Simulation summary

rev-vdW-DF2 predicts that the reaction Ru(C2H5)Cp(CO)2* + O* → Ru(C2H5)Cp(CO)* + CO2* on Ru(10-15) (remark: this method missed its lab check; a lower path, on which other bonds change too, may exist; a much lower path may exist) has an activation barrier from the separately adsorbed reactants of 2.19 eV. optB88-vdW//rev-vdW-DF2 predicts that the reaction Ir(MeCp)(cod)* + O* → Ir(cyclo[CCH2CH2CHCHCH2CH2CH])(MeCp)* + OH* on Ir(111) (cod: 1,5-cyclooctadiene) (remark: the same calculation in rev-vdW-DF2 missed its lab check; a lower path, on which other bonds change too, may exist) has an activation barrier from the separately adsorbed reactants of 1.07 eV.